| compound | symmetry | system | method | remark | energy of formation [eV/atom] | experiment |
|---|---|---|---|---|---|---|
| tantalum pentoxide (Ta2O5) | Cmmm | - | RPBE | - | -2.73 | Ta2O5 (phase not stated): formation enthalpy = -488.8 kcal/mol (298 K, combustion calorimetry) |
| Al3Ga3As4P2 | Cm | - | WC | - | -0.42 | - |
| Zn2Cu5 | R-3m | - | PET-OMat-S (machine-learned potential) | - | -0.03 | - |
| MgCdZnO3 | Cmc21 | - | SevenNet-l3i5 (machine-learned potential) | - | -1.68 | - |
| ZnCdTe2 | P3m1 | - | PBE+D3(BJ) | doubtful: it includes the strain energy of another functional's geometry | -0.25 | - |
| VSSe | P3m1 | sheet, 1 layer | DFT (LDA) | doubtful: it includes the strain energy of another functional's geometry | -0.87 | - |
| HfZrSn2S8 | Pm | sheet, 1 layer | r2SCAN+D3(BJ) | - | -1.13 | - |
| AlBAsSb | R3m | - | DFT-PBE | - | 0.34 | - |
| Zr5AsSb3 | P63/mcm | - | MACE-MPA-0 (machine-learned potential) | - | -0.85 | - |
| BiYNa | I4/mmm | - | DFT-PBE | - | -0.58 | - |
| InCuAg2 | P3m1 | - | DFT-PBEsol | - | 0.11 | - |
| AlSc3YN5 | Imm2 | - | SevenNet-l3i5+D3(BJ) (machine-learned potential) | - | -1.80 | - |
| Zn2TeSe | Cm | - | DFT-r2SCAN | - | -0.69 | - |
| Hf4CN3 | Cmmm | - | PET-OMAD-S (machine-learned potential) | - | -1.76 | - |
| NiPtK4 | R-3m | - | PET-OMat-S (machine-learned potential) | - | 0.35 | - |
| La2Pd4As3P | Amm2 | - | DFT-r2SCAN | - | -1.02 | - |